When copper on the rhodium sublattice at the γ_us configuration for (111) slip by 1/6[112̄] in metallic rhodium in No. 225 is calculated with DFT (r2SCAN), the net atomic charge of Cu from Bader analysis, site nearest the fault plane is 0.23 e, the nearest-neighbour distance of Cu at the site closest to the fault plane is 2.627 Å, the net atomic charge of Cu from Bader analysis, far from the fault is 0.24 e, the nearest-neighbor distance of Cu far from the fault is 2.679 Å and the relaxation volume at a bulk-like site far from the fault plane is -1.6 Å3.
We ran transition-state theory on r2SCAN+rVV10 on the reaction O-H* + Ru(dmpd)2 → O-Ru(dmpd)* + Hdmpd (Ru(dmpd)2 = bis(2,4-dimethylpentadienyl)ruthenium) on amorphous MoO3 with 4.1 OH per nm² (a model of molybdenum's native oxide) (1.46 nm² cell, gas at 10 Pa) (remark: this method missed its lab check on sticking probabilities; an upper limit; from a constrained structure, not a true saddle; one patch of a glass that a learned potential made; with estimated vibrations) and found that its log10 of the reaction probability per surface collision at 250 °C is -9.6.
We ran hybrid DFT (HSE06) on a Cu-for-Zr substitution in monoclinic zirconium oxide in No. 14 (charge 0, spin 1/2, about C1 symmetry, nucleus: O with 3 Zr at 2.08 to 2.18 Å and 1 O at 2.38 Å, 2.38 Å from the atom with the most spin) and found that its ¹⁷O isotropic hyperfine coupling constant is -33.7 MHz, its ¹⁷O anisotropic hfi parameter (A∥ − a)/2 is -28.4 MHz, its ¹⁷O nuclear quadrupole coupling e²Qq/h is -2.21 MHz, its EFG asymmetry parameter η is 0.42, its integrated spin magnetization in the atom's Voronoi volume is 0.167 electrons and its s-projected spin magnetization within the atom's PAW sphere is 0.005 electrons.
When a substitutional Pt impurity in hcp cobalt metal is calculated with RPBE (remark: this method missed its lab check), the change in defect formation energy at -1.5% volumetric strain under hydrostatic deformation is 113 meV, the change in defect formation energy at +1.5% volumetric strain under hydrostatic deformation is -107 meV, the formation energy relative to the unstrained crystal at -2% biaxial strain in the (001) plane is 258 meV, the formation energy relative to the unstrained crystal at +2% biaxial strain in the (001) plane is -216 meV, the strain-induced shift in formation energy, uniaxial stress along [100], ε = -1% is 35 meV and the strain-induced shift in formation energy, uniaxial stress along [100], ε = +1% is -31 meV.
We ran DD-r2SCAN on Au on Si's site in α-quartz SiO2 in P3221 (net spin 0 μB at charge -1 and 1 μB at charge -2) (remark: a lower electronic state was found; such values missed their lab check) and found that its vertical emission energy for radiative electron capture at charge state -1 is 0.55 eV, its E_abs for electron photoemission to the conduction band from q = -2 (vertical) is 5.33 eV, its E_em^vert (h⁺ capture, initial q = -2) is 5.25 eV and its vertical optical ionization energy, hole to the valence band, initial charge state -1 is 10.03 eV.
We ran scalar-relativistic Hartree-Fock on an isolated pair of neutral Cr and Pd atoms (lowest electronic state found, relative to the separate atoms) (remark: not checked against measurements) and found that its interaction energy at a separation of 0.25 Å is 11237.3 eV, its interaction energy at a separation of 0.3 Å is 7276.3 eV, its interaction energy at a separation of 0.35 Å is 4885.6 eV, its interaction energy at a separation of 0.4 Å is 3409.7 eV, its interaction energy at a separation of 0.45 Å is 2446.4 eV and its interaction energy at a separation of 0.5 Å is 1803.3 eV.
When a surface Ti atom (bonded to 5 N, and to O of the adsorbate; 0.1 Å above the adsorbate-free surface's top heavy atom) beside intact adsorbed NO on clean TiN(100) (coverage 0.86 per nm²) is calculated with PBEsol ΔSCF on r2SCAN+rVV10 geometries (remark: its lab check passed, but had no case like this; its calibration, in a metal, may not carry over), the Ti 2p3/2 binding energy (referenced to the Fermi level, calibrated to one measured line) is 455.18 eV.
When the decomposition AlH₃Br* → AlH₂Br* + H* over Al-terminated γ-TiAl(110) is calculated with r2SCAN+rVV10//rev-vdW-DF2 (remark: the same calculation in rev-vdW-DF2 missed its lab check; a bond is so stretched that an adsorbate may be little more than its pieces; the slab's lower magnetic state isn't used), the reaction barrier measured from the adsorbed reactant is 0.13 eV.
When normal O site near the interface of an amorphous Al₂O₃ film on amorphous InGa₃Zn₂O₈ (3.1 Å into the amorphous Al2O3 from interface 2, total charge +1, reaction: O-H → H on another O, sought towards the channel's middle) is calculated with r2SCAN + transition-state theory with a kT/h prefactor (remark: one path at one site in one model; not checked against measurements), the common logarithm of the zero-point-corrected back-reaction rate in s⁻¹ at 125 °C is 11.0 and the common logarithm of the zero-point-corrected back-reaction rate in s⁻¹ at 400 °C is 12.0.
When the gas-phase reaction SiMe3(SMe) → SiMe3 + SMe is calculated with r2SCAN-D4//PBE0-D3(BJ) (remark: not checked against measurements), the bond dissociation enthalpy (BDE) at 298 K is 354.3 kJ/mol.
We ran optB88-vdW//rev-vdW-DF2 on the surface reaction Mo(NH₃)(CO)₄(ads) → Mo(NH₃)(CO)₃(ads) + CO(ads) on Mo/N-terminated β-Mo₂N(001) (remark: the same calculation in rev-vdW-DF2 missed its lab check; only an estimate, as no saddle converged) and found that its reaction barrier measured from the adsorbed reactant is 0.32 eV.
We ran transition-state theory on PBE0-D3(BJ) on the gas-phase reaction SnH3(OiPr) → SnH4 + Me2CO (remark: not checked against measurements) and found that its log10 of the first-order rate coefficient at the high-pressure limit, in s⁻¹, at 200 °C is -9.1, its log10 of the first-order rate coefficient at the high-pressure limit, in s⁻¹, at 300 °C is -5.2 and its log10 of the first-order rate coefficient at the high-pressure limit, in s⁻¹, at 400 °C is -2.5.
When the reaction SiH3OCH(CH3)2* → SiH2OCH(CH3)2* + H* on Si-terminated C49-TiSi2(021) (axes a < c < b) is calculated with harmonic transition-state theory on r2SCAN+rVV10//rev-vdW-DF2 (remark: the same calculation in rev-vdW-DF2 missed its lab check on barriers; the barrier may be too low, as DFT didn't follow the whole path), the lg(k_fwd/s⁻¹) at 200 °C is 11.1, the lg(k_fwd/s⁻¹) at 300 °C is 11.3, the lg(k_fwd/s⁻¹) at 400 °C is 11.4, the log10 of the reverse rate coefficient in s⁻¹ per surface site at 300 °C, for unit coverages of the reacting species is 1.7 and the log10 of the reaction probability per gas-surface collision at 300 °C is -1.1.
We ran HSE06 (relaxed in HSE06) on hydrogen interstitial (H_i) in a-In-Ga-Zn-O with In:Ga:Zn = 5:1:6 (mean over sites) (remark: a learned potential made the glass; not checked against measurements; only 8 of 28 sites gave a value; in r2SCAN it would probably ionise first at some sites; a larger cell would probably lower r2SCAN's barrier at most sites) and found that its easiest single-hop barrier for conversion of metal-bound hydrogen to hydroxyl, charge state -1 is 1.23 eV.
We ran r2SCAN ΔSCF on HSE06 geometries on an added F atom (bonded to 2 Al at 1.83 to 1.98 Å with an angle of 134°; 0.1 Å into the amorphous Al2O3 from the interface) at an O vacancy with added 2 F (charge 0; 0.5 Å into the amorphous Al2O3 from the interface) in a stack of a-Al₂O₃/a-InGaZnO₄ stack (remark: atoms' shifts narrowly missed their lab check; one small model of the interface; includes a wider rearrangement of the stack; atoms move off their sites) and found that its energy of the F 1s core level below the valence band maximum (VBM) of amorphous InGaZnO₄, calibrated to a single measured line is 684.04 eV.
When gaseous GeMe3 (name: trimethylgermanium) is calculated with ωB97X-D3(BJ), the net Hirshfeld charge on the Ge atom is 0.28 e, the q_Hirshfeld per Me ligand is -0.09 e, the integrated spin density on the Ge atom (Hirshfeld partitioning) is 0.74 and the spin population (Hirshfeld) of each Me ligand is 0.09.